Ge₅SiN₈ (space group R-3m), O_N defect (next to 4 Ge), 1/16 substitution by MACE-MPA-0 (machine-learned potential) -> substitution energy -1.7 eV
monoclinic KO₃Cl, Te_Cl defect, 1/8 substitution by SevenNet-l3i5 (machine-learned potential) -> substitution energy -1.9 eV
Ga2AlNAs2 (space group Imm2), Bi substituting for As (next to 4 Ga), 1 in 10 by r²SCAN (remark: doubtful: it includes the strain energy of another functional's geometry) -> substitution energy 2.0 eV
GeSi5 (space group Cm), P substituting for Si (site 1 of 10), 1 in 30 by r²SCAN (remark: doubtful) -> substitution energy 0.2 eV
BPS₄ (space group I-4), Ge_B defect, 1/5 substitution by PBEsol+D3(BJ) (remark: doubtful: it includes the strain energy of another functional's geometry) -> substitution energy 1.8 eV
TiMoS₄ (space group R3m), As_S defect (site 2 of 4), 1/16 substitution by r2SCAN+D3(BJ) -> substitution energy 2.4 eV
In₅BN₄P₂ (space group P3m1), Sn_In defect (site 1 of 5), 1/15 substitution by GGA-PBEsol -> substitution energy 0.7 eV
Sn2CGe (space group P3m1), Sb substituting for Ge, 1 in 9 by PET-OMat-S (machine-learned potential) -> substitution energy 0.5 eV
W₃MoSe₄Te₄ (space group Pm), Sb_W defect (next to 4 Se, 2 Te and 2 W), 1/6 substitution by LDA (remark: doubtful: it includes the strain energy of another functional's geometry) -> substitution energy 2.6 eV
β-LiAl (space group Fd-3m), In_Li defect, 1/16 substitution by r2SCAN+D4 -> substitution energy 1.3 eV
cubic BaSnO₃ (space group Pm-3m), In_Sn defect, 1/8 substitution by GGA-PBE (remark: doubtful: it includes the strain energy of another functional's geometry) -> substitution energy 1.1 eV
WSnSe₄ (space group P-6m2), Nb_W defect, 1/4 substitution by LDA (remark: doubtful: it includes the strain energy of another functional's geometry) -> substitution energy -1.7 eV
tausonite (SrTiO₃), Ba_Sr defect, 1/8 substitution by GGA-PBEsol (remark: doubtful) -> substitution energy 0.4 eV
SnSi₃Ge₄ (space group C2), Sb_Si defect (site 3 of 3), 1/12 substitution by GGA-PBEsol -> substitution energy 0.8 eV
Bi₂Sb₄Te₉ (space group P1), P_Te defect (site 3 of 9), 1/18 substitution by r2SCAN+rVV10 (remark: doubtful: it includes the strain energy of another functional's geometry) -> substitution energy 1.2 eV
HfSnZr₂O₆S₂ (space group Fmm2), Cu_Zr defect, 1/4 substitution by r²SCAN (remark: doubtful: it includes the strain energy of another functional's geometry) -> substitution energy 8.9 eV